DFT results

## Sn-alloyed polar Pca2₁ ZrO₂ with Sn on 6.25% of cation sites, +2% biaxial strain relative to the polar phase's (111) plane, lowest-energy orientation for this phase, one Zr₃₀Sn₂O₆₄ SQS cell
r2SCAN results
remark: not checked against measurements
energy referenced to the polar Pca21 film: 0.0 meV per formula unit

## zirconium(III) nitride (Fm-3m, cubic), (111)[1-10] shear loading, all other σ_ij = 0
r2SCAN results
strain along the plane normal under 1.4% shear: 0.0 %
strain along the plane normal under 3.5% shear: 0.1 %
strain along the plane normal under 7% shear: 0.4 %
strain along the plane normal under 10.5% shear: 1.1 %
strain along the plane normal under 14% shear: 2.0 %
strain along the plane normal under 17.5% shear: 3.0 %

## SiH₃SiH₂ on Me-amd-precovered Co/Si-terminated CoSi(100) (3.2 Me-amd/nm²), 1.56 nm² cell, Me-amd: N,N'-dimethylacetamidinate
r2SCAN+rVV10//rev-vdW-DF2 results
remark: the same calculation in rev-vdW-DF2 missed its lab check on clean surfaces; the layer has a lower arrangement that the search missed; the slab's lower magnetic state isn't used
formation energy with SiH₄(g) and H₂(g) as reference states: -0.80 eV

## a-GaZnO (Ga:Zn = 1:2), O atom (bonded to 4 Zn; to 1 Ga and 2 Zn without the defect; 3.64 Å from the defect) at interstitial H (charge -1; as a hydroxyl; nearest metals Ga at 2.4 Å, Ga at 2.5 Å, Zn at 2.8 Å, Ga at 2.8 Å and Zn at 3.3 Å)
LAK on r2SCAN geometries results
remark: such values missed their lab check; a learned potential made the glass; it may ionize in a larger cell; metals trap two of the electrons, and in HSE06 such forms are almost never as stable as charge +1; includes a lasting rearrangement of the glass
¹⁷O quadrupolar coupling constant C_Q: 2.77 MHz